Calculated properties

Fe5Pt3PdNi (space group P4mm), (110) face, 3.8 Å film | EAM (force field) | surface energy γ 2.36 J m-2
Ti3Ni2Au3 (space group P-62m), Hf-for-Ti substitution (Hf_{Ti}), 1 in 9 | HISS (remark: doubtful: the average over energy may be far from the value at the Fermi level itself, and can even change the other way) | average DOS within approximately ±0.4 eV of the Fermi level 0.458 states/eV per atom
RbY2TlS4 (space group P-6m2) | DFT-PBEsol | bulk elastic modulus 49 GPa
Y3O4Cl (space group Cmcm), neutral missing O atom (v_{O}) (site 1 of 3), 32-atom cell, from the pure elements | DFT-r2SCAN | formation energy 6.97 eV
herzenbergite (SnS), Re substituting for Sn, 1 in 16 | DFT-PBEsol (remark: doubtful: the moment doesn't fit the electron count, so bands are partly filled on this k-mesh) | computed electronic gap between occupied and empty levels 0.000 eV
Ca2Pd6As3 (space group P-62m) | DFT-r2SCAN | mean atomic volume 18.5 Å^3/atom
Ba2HfOS3 (space group Immm), (010) face, 10.0 Å film | DFT-r2SCAN | CBM depth below vacuum 2.42 eV
Co2AlSi (space group Fm-3m) | PET-OMat-S (machine-learned potential) | bulk elastic modulus 197 GPa
Sc4AgAl3 (space group Pmmm), La-for-Sc substitution (La_{Sc}) (next to 8 Al), 1 in 16 | DFT-PBEsol | substitution energy 0.81 eV
Al2Ge2O7 (space group P21/m), In-for-Ge substitution (In_{Ge}) (site 1 of 2), 1 in 8 | DFT-HSE06 | unit-cell parameter a 4.958 Å | b 6.786 Å | lattice parameter c 7.705 Å | average of the 4 shortest interatomic distances from the doping site 2.062 Å | volume change per atom 1.409 %
LiSc2TaO6 (space group R3), neutral missing Sc atom (v_{Sc}) (site 2 of 2), 70-atom cell | DFT-HSE06 | computed widest band gap in the vicinity of the Fermi level 3.307 eV | computed electronic gap between occupied and empty levels 2.134 eV | total spin magnetic moment of the cell 1 μB | maximum spin magnetic moment on a single atom 0.807 μB
V3PtN (space group Pm-3m), C-for-N substitution (C_{N}), 1 in 7 | DFT-PBEsol | average DOS within approximately ±0.4 eV of the Fermi level 0.901 states/eV per atom
SrClBr (space group Pm) | RS-DDH | computed widest band gap in the vicinity of the Fermi level 7.298 eV | computed electronic gap between occupied and empty levels 7.298 eV
CoAs2O6 (space group P-31m), (11-20) face, 4.8 Å film | DFT-HSE06 (remark: not the ground state) | computed band gap 3.48 eV
HfSHBr (space group R3m) | MACE-MPA-0+D3(BJ) (machine-learned potential) | mean atomic volume 18.0 Å^3/atom
BaN6 (space group P21/m), (010) face, 6.5 Å film | DFT (LDA) | VBM depth below vacuum 5.46 eV